Within r²SCAN+rVV10 with HSE06 band edges, cubic MgO(100) on tetragonal AuI(001) is found to have a hole barrier from MgO into AuI of -1.45 eV and an electron barrier from AuI into MgO of 3.15 eV.
cubic ZnSe(110) on tetragonal ZnGeAs2(110) was studied in r²SCAN+rVV10 with HSE06 band edges, where its hole barrier from ZnSe into ZnGeAs2 equals -1.02 eV and its electron barrier from ZnGeAs2 into ZnSe equals 0.295 eV.
cubic MgO(100) on tetragonal InPS4(100) was studied in r²SCAN+rVV10 with HSE06 band edges, where its hole barrier from MgO into InPS4 equals 1.15 eV and its electron barrier from InPS4 into MgO equals 4.38 eV.
Fm-3m Ar(111) on P63/mmc WSe2(0001) was studied in r²SCAN+rVV10 with HSE06 band edges, where its hole barrier from Ar into WSe2 equals -5.86 eV and its electron barrier from WSe2 into Ar equals 3.13 eV.
Within r²SCAN+rVV10 with HSE06 band edges, cubic AgBr(100) on cubic SrZrO3(100), lattice match 4 is found to have a hole barrier from AgBr into SrZrO3 of 1.39 eV and an electron barrier from SrZrO3 into AgBr of -1.52 eV.
hexagonal BN(0001) on rhombohedral Sr2NBr(0001), lattice match 2 was studied in r²SCAN+rVV10 with HSE06 band edges, where its hole barrier from BN into Sr2NBr equals -1.26 eV and its electron barrier from Sr2NBr into BN equals 1.38 eV.
cubic NaF(100) on hexagonal BN(0001) was studied in r²SCAN+rVV10 with HSE06 band edges, where its hole barrier from NaF into BN equals -1.98 eV and its electron barrier from BN into NaF equals 1.34 eV.
hexagonal CdBr2(0001) [4H polytype] on trigonal La2O2Se(0001) was studied in r²SCAN+rVV10 with HSE06 band edges, where its hole barrier from CdBr2 into La2O2Se equals -3.37 eV and its electron barrier from La2O2Se into CdBr2 equals -2.75 eV.
cubic KF(100) on tetragonal Si3Ge(110) [diamond structure (100)] was studied in r²SCAN+rVV10 with HSE06 band edges, where its hole barrier from KF into Si3Ge equals -6.60 eV and its electron barrier from Si3Ge into KF equals 0.977 eV.
P63/mmc BN(0001) on R-3m Al4C3(0001) was studied in r²SCAN+rVV10 with HSE06 band edges, where its hole barrier from BN into Al4C3 equals -2.36 eV and its electron barrier from Al4C3 into BN equals 1.01 eV.
tetragonal HfO2(101) on cubic ZrO2(111) was studied in r²SCAN+rVV10 with HSE06 band edges, where its hole barrier from HfO2 into ZrO2 equals -0.322 eV and its electron barrier from ZrO2 into HfO2 equals 0.987 eV.
cubic NaCl(100) on cubic CuBr(100) was studied in r²SCAN+rVV10 with HSE06 band edges, where its hole barrier from NaCl into CuBr equals -3.03 eV and its electron barrier from CuBr into NaCl equals 1.47 eV.
cubic CdSe(110) on monoclinic ScTaO4(110) was studied in r²SCAN+rVV10 with HSE06 band edges, where its hole barrier from CdSe into ScTaO4 equals 2.38 eV and its electron barrier from ScTaO4 into CdSe equals -2.02 eV.
Within r²SCAN+rVV10 with HSE06 band edges, monoclinic HfO2(11-1) on tetragonal HgCdTe2(001) [zincblende (100)] is found to have a hole barrier from HfO2 into HgCdTe2 of -2.93 eV and an electron barrier from HgCdTe2 into HfO2 of 2.31 eV.
tetragonal GeO2(100) on orthorhombic GeS(100) was studied in r²SCAN+rVV10 with HSE06 band edges, where its hole barrier from GeO2 into GeS equals -3.66 eV and its electron barrier from GeS into GeO2 equals -1.60 eV.
Within r²SCAN+rVV10 with HSE06 band edges, trigonal SnS2(0001) on orthorhombic Cu2CdGeS4(010) is found to have a hole barrier from SnS2 into Cu2CdGeS4 of -1.25 eV and an electron barrier from Cu2CdGeS4 into SnS2 of -0.663 eV.
monoclinic V2O5(001) on trigonal SnS2(0001) was studied in r²SCAN+rVV10 with HSE06 band edges, where its hole barrier from V2O5 into SnS2 equals -1.94 eV and its electron barrier from SnS2 into V2O5 equals -1.39 eV.
cubic CaS(100) on rhombohedral CdCl2(0001) was studied in r²SCAN+rVV10 with HSE06 band edges, where its hole barrier from CaS into CdCl2 equals 3.66 eV and its electron barrier from CdCl2 into CaS equals 2.20 eV.
Within r²SCAN+rVV10 with HSE06 band edges, cubic Rb2Te(111) on rhombohedral Th3N4(0001) is found to have a hole barrier from Rb2Te into Th3N4 of -0.206 eV and an electron barrier from Th3N4 into Rb2Te of 0.0797 eV.
cubic Lu2Ti2O7(110) on monoclinic HfO2(10-1) was studied in r²SCAN+rVV10 with HSE06 band edges, where its hole barrier from Lu2Ti2O7 into HfO2 equals -0.810 eV and its electron barrier from HfO2 into Lu2Ti2O7 equals -2.20 eV.
Within r²SCAN+rVV10 with HSE06 band edges, orthorhombic Cs2S3(010) on cubic GaAs(100) is found to have a hole barrier from Cs2S3 into GaAs of -0.908 eV and an electron barrier from GaAs into Cs2S3 of 0.203 eV.
rhombohedral AlF3(10-11) on cubic CsHgF3(100), lattice match 2 was studied in r²SCAN+rVV10 with HSE06 band edges, where its hole barrier from AlF3 into CsHgF3 equals -3.69 eV and its electron barrier from CsHgF3 into AlF3 equals 4.72 eV.
orthorhombic CsS(011) on orthorhombic YScO3(001) was studied in r²SCAN+rVV10 with HSE06 band edges, where its hole barrier from CsS into YScO3 equals 1.01 eV and its electron barrier from YScO3 into CsS equals -2.59 eV.
Fm-3m CaO(100) on Pnma ScAlO3(100) was studied in r²SCAN+rVV10 with HSE06 band edges, where its hole barrier from CaO into ScAlO3 equals 1.11 eV and its electron barrier from ScAlO3 into CaO equals -0.116 eV.
Within r²SCAN+rVV10 with HSE06 band edges, cubic CaF2(110) on orthorhombic YAlO3(100), lattice match 2 is found to have a hole barrier from CaF2 into YAlO3 of -1.67 eV and an electron barrier from YAlO3 into CaF2 of 0.471 eV.
Within r²SCAN+rVV10 with HSE06 band edges, cubic ZnRh2O4(110) on tetragonal AlInAs2(112) [zincblende (110)] is found to have a hole barrier from ZnRh2O4 into AlInAs2 of -1.30 eV and an electron barrier from AlInAs2 into ZnRh2O4 of 0.239 eV.
Within r²SCAN+rVV10 with HSE06 band edges, cubic NaI(110) on monoclinic B4C(010) is found to have a hole barrier from NaI into B4C of -0.630 eV and an electron barrier from B4C into NaI of 0.0549 eV.
Within r²SCAN+rVV10 with HSE06 band edges, Fm-3m SrF2(111) on R-3m RbHoSe2(0001) (remark: 4f levels left out) is found to have a hole barrier from SrF2 into RbHoSe2 of -6.63 eV and an electron barrier from RbHoSe2 into SrF2 of -0.119 eV.
cubic LiBr(100) on tetragonal MgAs4(101) was studied in r²SCAN+rVV10 with HSE06 band edges, where its hole barrier from LiBr into MgAs4 equals -2.81 eV and its electron barrier from MgAs4 into LiBr equals 1.92 eV.
Within r²SCAN+rVV10 with HSE06 band edges, cubic CaS(100) on trigonal Ba3MgNb2O9(01-11) is found to have a hole barrier from CaS into Ba3MgNb2O9 of 1.91 eV and an electron barrier from Ba3MgNb2O9 into CaS of 1.05 eV.
Within r²SCAN+rVV10 with HSE06 band edges, cubic SrSe(100) on tetragonal InGaSb2(100) [zincblende (110)], lattice match 2 is found to have a hole barrier from SrSe into InGaSb2 of -1.47 eV and an electron barrier from InGaSb2 into SrSe of 1.35 eV.
Within r²SCAN+rVV10 with HSE06 band edges, P-4m2 AlInP2(100) [zincblende (110)] on Cmcm Al2TiO5(010) is found to have a hole barrier from AlInP2 into Al2TiO5 of 2.87 eV and an electron barrier from Al2TiO5 into AlInP2 of 0.339 eV.